Calculated properties

r2SCAN predicts that a vanadium-for-indium substitution in InAl3P4 in P-43m, #215 (chemically ordered alloy) has a Bader charge on V for defect charge state q = +1 of 1.38 e, a Bader charge on V for defect charge state q = 0 of 1.32 e and a Bader charge on V for defect charge state q = -1 of 1.19 e.